{"compound": "KMn2(PO4)3", "space_group": "R-3", "method": "r2SCAN+U", "incompressibility [GPa]": 78}
{"compound": "PaOs2Si2", "space_group": "I4/mmm", "method": "r2SCAN", "incompressibility [GPa]": 215}
{"compound": "Pt4Ag3Au5", "space_group": "P-3m1", "method": "r2SCAN", "incompressibility [GPa]": 174}
{"compound": "Tl9GaTi3O12", "space_group": "P1", "method": "r2SCAN", "incompressibility [GPa]": 17}
{"compound": "CuGaSi2P4", "space_group": "I-42m", "method": "r2SCAN", "incompressibility [GPa]": 102}
{"compound": "Ni3Ga2Al2", "space_group": "I4/mmm", "method": "r2SCAN", "incompressibility [GPa]": 152}
{"compound": "Ti6Pt7Ge5Sb2", "space_group": "P1", "method": "r2SCAN", "incompressibility [GPa]": 146}
{"compound": "Cs2MgSnSe4", "space_group": "I-42m", "method": "r2SCAN+rVV10", "incompressibility [GPa]": 24}
{"compound": "OsRh15Ge8", "space_group": "Pm", "method": "LDA", "incompressibility [GPa]": 254}
{"compound": "CsLaIr4Ge4", "space_group": "P4/nmm", "method": "PBEsol", "incompressibility [GPa]": 58}
{"compound": "LiMgScNb6O11", "space_group": "P3m1", "method": "r2SCAN", "incompressibility [GPa]": 175}
{"compound": "YNi", "space_group": "Cmcm", "method": "r2SCAN", "incompressibility [GPa]": 80}